Simulation summary

We ran HSE06 on r²SCAN geometries on an In atom (bonded to 5 O; 3.06 Å from the defect) at interstitial H (charge -1; as H on metal; nearest metals Ga at 1.6 Å, Ga at 2.0 Å, Ga at 2.9 Å, Ga at 3.0 Å and In at 3.1 Å) in amorphous indium gallium oxide with an atomic In:Ga ratio of 1:2 (remark: such values missed their lab check, which had only other elements; a learned potential made the glass; usually not the lowest form at this charge) and found that its quadrupole coupling C_Q of ¹¹⁵In is -156 MHz. When an In atom (bonded to 6 O; to 5 O without the defect; 3.61 Å from the defect) at an O vacancy (charge 0; the missing O was bonded to 3 In and 1 Zn; nearest metals In at 1.2 Å, In at 2.2 Å, In at 2.4 Å, Zn at 2.6 Å and In at 3.6 Å) in amorphous indium zinc oxide with an atomic In:Zn ratio of 2:1 is calculated with r2SCAN (remark: such values missed their lab check, which had only other elements; a learned potential made the glass; it may ionize in a larger cell), the quadrupole coupling C_Q of ¹¹⁵In is 135 MHz and the field-gradient asymmetry η is 0.67. When an In atom (bonded to 6 O; 3.94 Å from the defect) at an O vacancy holding one H (charge -1; as H on metal; the missing O was bonded to 4 In; nearest metals In at 2.0 Å, In at 2.2 Å, In at 2.4 Å, In at 2.6 Å and Ga at 3.4 Å) in amorphous indium gallium oxide with an atomic In:Ga ratio of 2:1 is calculated with LAK on r²SCAN geometries (remark: such values missed their lab check, which had only other elements; a learned potential made the glass; it may ionize in a larger cell; metals trap two of the electrons, and in HSE06 such forms are almost never as stable as charge +1; includes a lasting rearrangement of the glass), the quadrupole coupling C_Q of ¹¹⁵In is -206 MHz. We ran LAK on r²SCAN geometries on an In atom (bonded to 5 O; 3.30 Å from the defect) at an O vacancy holding two H (charge 0; as two H on metals; the missing O was bonded to 1 In, 1 Ga and 2 Zn; nearest metals Zn at 1.9 Å, Zn at 2.0 Å, In at 2.2 Å, Ga at 2.3 Å and Ga at 3.6 Å) in amorphous In-Ga-Zn-O (In:Ga:Zn = 1:4:1) (remark: such values missed their lab check, which had only other elements; a learned potential made the glass; includes a lasting rearrangement of the glass) and found that its quadrupole coupling C_Q of ¹¹⁵In is -142 MHz. We ran LAK on r²SCAN geometries on an In atom (bonded to 5 O; 2.64 Å from the defect) at interstitial H (charge +1; as a hydroxyl; nearest metals Zn at 2.4 Å, In at 2.6 Å, Zn at 2.7 Å, In at 2.7 Å and In at 2.8 Å) in amorphous indium zinc oxide with an atomic In:Zn ratio of 5:1 (remark: such values missed their lab check, which had only other elements; a learned potential made the glass) and found that its quadrupole coupling C_Q of ¹¹⁵In is -209 MHz. When an In atom (bonded to 6 O; 2.73 Å from the defect) at interstitial H (charge +1; as a hydroxyl; nearest metals In at 2.5 Å, In at 2.6 Å, In at 2.6 Å, In at 2.7 Å and In at 3.2 Å) in amorphous In-Ga-Zn oxide (In:Ga:Zn = 10:1:1) is calculated with HSE06 on r²SCAN geometries (remark: such values missed their lab check, which had only other elements; a learned potential made the glass), the quadrupole coupling C_Q of ¹¹⁵In is -108 MHz. When an In atom (bonded to 6 O at 2.05 to 2.40 Å) in amorphous In-Ga-Zn-O (In:Ga:Zn = 3:1:1) (defect-free, quenched sample 6) is calculated with LAK on r²SCAN geometries (remark: such values missed their lab check, which had only other elements; a learned potential made the glass), the quadrupole coupling C_Q of ¹¹⁵In is -205 MHz. We ran HSE06 on r²SCAN geometries on an In atom (bonded to 5 O; 2.89 Å from the defect) at interstitial H (charge +1; as a hydroxyl; nearest metals Ga at 2.3 Å, In at 2.6 Å, In at 2.7 Å, In at 2.9 Å and In at 2.9 Å) in amorphous In-Ga-Zn-O (In:Ga:Zn = 2:3:1) (remark: such values missed their lab check, which had only other elements; a learned potential made the glass) and found that its quadrupole coupling C_Q of ¹¹⁵In is 226 MHz. We ran r²SCAN with semicore states on an In atom (bonded to 6 O at 2.15 to 2.34 Å) in amorphous In-Ga oxide (In:Ga = 1:1) (defect-free, quenched sample 6) (remark: such values missed their lab check, which had only other elements; a learned potential made the glass; the sign means little, as η is near 1) and found that its quadrupole coupling C_Q of ¹¹⁵In is -166 MHz. When an In atom (bonded to 6 O; to 5 O without the defect; 2.04 Å from the defect) at an O vacancy with one H 4.2 Å away (charge +1; as H on metal; the missing O was bonded to 3 In and 1 Zn; the metals nearest to the vacant site are In at 2.0 Å, In at 2.3 Å, In at 2.5 Å, Zn at 2.6 Å and Zn at 2.6 Å) in amorphous In-Zn oxide (In:Zn = 1:1) is calculated with LAK on r²SCAN geometries (remark: such values missed their lab check, which had only other elements; a learned potential made the glass), the quadrupole coupling C_Q of ¹¹⁵In is -153 MHz. When an In atom (bonded to 5 O and 1 H; to 6 O without the defect; 1.99 Å from the defect) at an O vacancy holding two H (charge 0; as two H on metals; the missing O was bonded to 2 In, 1 Ga and 1 Zn; nearest metals Zn at 2.1 Å, Ga at 2.1 Å, In at 2.2 Å, In at 2.3 Å and In at 3.4 Å) in amorphous In-Ga-Zn-O (In:Ga:Zn = 5:1:3) is calculated with LAK on r²SCAN geometries (remark: such values missed their lab check, which had only other elements; a learned potential made the glass; the sign means little, as η is near 1), the quadrupole coupling C_Q of ¹¹⁵In is 153 MHz. When an In atom (bonded to 6 O; 3.94 Å from the defect) at an O vacancy (charge +2; the missing O was bonded to 3 In and 1 Ga; nearest metals In at 2.1 Å, In at 2.2 Å, In at 2.6 Å, Ga at 2.6 Å and In at 3.6 Å) in amorphous indium gallium oxide with an atomic In:Ga ratio of 3:1 is calculated with HSE06 on r²SCAN geometries (remark: such values missed their lab check, which had only other elements; a learned potential made the glass), the quadrupole coupling C_Q of ¹¹⁵In is -248 MHz.